Simulation summary

PBE+D3(BJ) predicts that HfTe2 (hafnium ditelluride) in P-3m1, No. 164 has a DOS near EF (about ±0.2 eV) of 0.295 states/eV per atom and an average Fermi velocity of 5.130 10⁵ m/s.
LDA gives a neutral Mg-on-Zn antisite in MgZnO2 in R-3m (28-atom cell, from the pure elements) (remark: doubtful: it includes the strain energy of another functional's geometry) a formation energy of -3.00 eV.
SevenNet-l3i5 (machine-learned potential) gives a (001)-oriented rock-salt indium nitride surface in Fm-3m, No. 225 (slab thickness = 18.6 Å) a surface formation energy of 0.62 J/m^2.
LDA gives LaNdB8C4 in I4/mmm, No. 139 (remark: not the ground state) a magnetic moment of 0.23 μB per atom.
PBE+SOC gives a (110)-oriented YScAs2 surface in P4/mmm, No. 123 (slab thickness = 8.4 Å) a workfunction of 3.88 eV.
r²SCAN+rVV10 gives the (110) surface of YPtSb in F-43m (6.9 Å film) a surface formation energy of 1.43 J/m^2.
PBEsol predicts that the point defect V_Ru^{0} in marcasite-type ruthenium diantimonide (24-atom supercell, Sb-rich conditions) has a formation energy of 1.06 eV.
PBE predicts that the point defect Al_Ge in ZrTiGe2O8 in Immm, No. 71 (on 1 of 6 sublattice sites) has a unit-cell edge length a of 6.013 Å, a b-axis length of 6.529 Å, a unit-cell parameter c of 6.634 Å, an average bond length at the dopant site (6 nearest neighbors) of 1.956 Å and a per-atom volume change ΔV/V0 of -0.208 %.
PBEsol predicts that the point defect O_Cl (next to 2 Cr) in Tl2CrMnCl6 in P4/mmm, No. 123 (O doping level: 8.33%) has a DOS near EF (about ±0.4 eV) of 0.233 states/eV per atom, a spin polarization near the Fermi level of 95.00 %, a total spin magnetic moment of the cell of 17 μ_B and a maximum local spin moment of 4.284 μ_B.
vdW-DF-C09 gives the (111) surface of L12 Ni3Fe in Pm-3m (6.1 Å film) a workfunction of 5.05 eV.
r²SCAN+SOC predicts that the point defect B_Si (site 1 of 4) in Sn2Si4C5Ge in Cm, No. 8 (on 1 of 12 sublattice sites) (remark: doubtful: it includes the strain energy of another functional's geometry) has a substitution energy of 0.55 eV.
LDA gives a neutral B interstitial in TaNbCN in R3m (28-atom cell) a maximum displacement of a host atom from its unrelaxed position of 1.438 Å.